Computed values

We ran PBEsol on intermetallic Sc4FeZn3(110) surface (space group P4/mmm, #123) (t_film = 6.8 Å) and found that its average nearest-neighbor distance is 2.729 Å, its film thickness (nucleus to nucleus) is 4.618 Å and its smallest interatomic separation is 2.500 Å.
We ran rVV10 on Hf substituting for La in La3Pt3Bi4 (space group I-43d) (16.7% Hf) and found that its DOS near E_F (about ±0.4 eV) is 0.728 states/eV per atom.
We ran HSEsol on a Bi-on-S substitution (site 2 of 10) in AgZn3InS5 (silver zinc indium sulfide) (space group P1, #1) (1/20 substitution) and found that its calculated largest E_g near the Fermi energy is 1.066 eV, its calculated E_gap (HOMO-LUMO) is 1.066 eV, its total spin magnetic moment of the cell is 1 Bohr magnetons and its largest atomic spin magnetic moment is 0.335 Bohr magnetons.
When an In-on-Ge substitution in Ag2 Be1 Ge1 S4 (space group I-4, #82) (1/4 substitution) is calculated with vdW-DF3-opt2, the calculated largest E_g near the Fermi energy is 1.296 eV and the calculated E_gap (HOMO-LUMO) is 0.000 eV.
We ran HISS on a (010)-oriented surface of TlFeBr3 (thallium iron bromide) (space group Pnma, #62) (t_film = 7.6 Å) and found that its calculated bandgap is 4.21 eV.
When Sc2NiAs (space group Amm2) is calculated with HSE06 (remark: doubtful: it includes the strain energy of another functional's geometry), the heat of formation is -1.05 eV per atom.
We ran optB88-vdW on a Pd-on-Pb substitution in B1 PbSe (1/16 substitution) (remark: doubtful: it includes the strain energy of another functional's geometry) and found that its energy of substitution is 2.38 eV.
We ran PBEsol on intermetallic TiNiAl6(010) surface (space group C2/m, #12) (t_film = 3.9 Å) and found that its average nearest-neighbor distance is 2.494 Å, its film thickness (nucleus to nucleus) is 2.489 Å and its smallest interatomic separation is 2.414 Å.
We ran HSE06 on WMn2Si (tungsten manganese silicide) (space group Fm-3m, #225) (remark: doubtful) and found that its DOS near E_F (about ±0.2 eV) is 0.101 states/eV per atom.
When intermetallic CaPt2Ga2(100) surface (space group P4/nmm, #129) (t_film = 4.1 Å) is calculated with r2SCAN+rVV10, the vacuum work function is 3.81 eV.
When LaMn3Ge2 (space group P63/mmc) is calculated with PET-OMat-S (machine-learned potential), the C44 is 58.90 GPa, the VRH Poisson's ratio is 0.280, the longitudinal sound speed in the polycrystalline material is 4.593 km/s, the polycrystalline transverse sound velocity is 2.539 km/s and the Θ_D (elastic) is 324.6 K.
We ran r²SCAN on TiZnGa (space group P-6m2) and found that its DOS near E_F (about ±0.2 eV) is 0.394 states/eV per atom and its ⟨v_F⟩ is 3.735 10⁵ m/s.
When neutral H at an interstitial site in intermetallic Au3Cu5Sn8 (space group P-3m1, #164) (periodic cell with 48 atoms) is calculated with r2SCAN+D3(BJ), the DOS near E_F (about ±0.4 eV) is 0.316 states/eV per atom.
When Ac1 H1 O2 (space group P21, #4) is calculated with MS2 (remark: doubtful: it includes the strain energy of another functional's geometry), the heat of formation is -2.64 eV per atom.
We ran r²SCAN on CsRbLi2Br4 (cesium rubidium lithium bromide) (space group Imm2, #44) and found that its B_0 is 16 GPa.
When the neutral Al vacancy (site 1 of 2) in Al3 Hf1 Ni1 Rh2 Zr2 (space group Cm, #8) (periodic cell with 27 atoms) is calculated with r²SCAN, the DOS near E_F (about ±0.4 eV) is 0.537 states/eV per atom.